crystal, system, method, remark, result
"hydroxylated α-Al2O3(0001), with 15.3 bridging OH per nm²", "Al atom (bonded to 3 C, and to O of the surface) of intact adsorbed Al(iBu)3, coverage 0.73 per nm²", r2SCAN+rVV10, -, shortest Al–C bond 2.01 angstrom; largest bond length d(Al–C) 2.02 angstrom; r(Al_ads–O_surf) 1.95 angstrom; height above the topmost non-hydrogen atom of the adsorbate-free surface 2.1 angstrom
pristine copper (110) substrate, "Al atom (in C2H6Al; bonded to 2 C, and to 5 Cu of the surface) of the adsorbed product of the step AlMe3 → AlMe2* + Me*, adsorbate coverage of 0.93 per nm²", r2SCAN+rVV10, the product may have lower forms, shortest Al–C bond 1.98 angstrom; largest bond length d(Al–C) 2.04 angstrom; shortest Al–Cu bond length to the surface 2.49 angstrom; length of the longest bond from aluminum to surface copper 2.61 angstrom; height above the topmost non-hydrogen atom of the adsorbate-free surface 1.4 angstrom